DFT results

- amorphous Ga-Zn mixed oxide with a molar Ga-to-Zn ratio of 2:1, O atom (neighbours Ga at 1.79 Å (which has 4 O), Ga at 1.88 Å (4 O), Ga at 1.98 Å (3 O); 3.05 Å from the defect) at an O vacancy holding one H (charge -1; as H on metal; the missing O was bonded to 3 Ga; nearest metals Ga at 1.5 Å, Ga at 1.7 Å, Ga at 2.1 Å, Zn at 3.6 Å and Ga at 3.6 Å): DFT (r2SCAN) (remark: such values missed their lab check; a learned potential made the glass; metals trap two of the electrons) ¹⁷O C_Q 5.69 MHz, quadrupolar asymmetry parameter ηQ 0.23
- RhSi (space group Pnma, no. 62), Be in solid solution, rich limits from the elemental reference phases or the onset of spontaneous vacancy formation, neglecting secondary compound phases: optB86b-vdW on r²SCAN geometries (remark: not checked against measurements) activation energy for interstitial diffusion at equilibrium under Rh-rich conditions, referenced to the most stable site 2.40 eV, activation energy for interstitial diffusion at equilibrium under Si-rich conditions, referenced to the most stable site 1.64 eV
- ClF3 on GaN(0001) with the top Ga atoms 75% NH2- and 25% NH3-covered, coverage 0.95 per nm², reacted: split into F2Cl (unbound) and F (on N), 1 Cl-F bond opened: rev-vdW-DF2//r²SCAN+rVV10 (remark: not checked against measurements; the slab has an unscreened polarization field; other products may be lower) adsorption energy with surface reaction, referenced to the gas-phase molecule (exothermic negative) -2.11 eV
- Ir(111)-(2×2)-O (fcc hollow, 1/4 ML), band of the bend of CH bonded to two C and Pt (the 5th highest in wavenumber of 6 such; one mode per cell) at the reacting site after the step Pt(MeCp)Me3 → C9H15Pt* + H* (Pt(MeCp)Me3 dissociates at a C-H bond of the ring's methyl), 1.0 nm² supercell: r²SCAN+rVV10 (remark: not checked against measurements; the product may have lower forms) out-of-plane IR intensity per cell 0.1 km/mol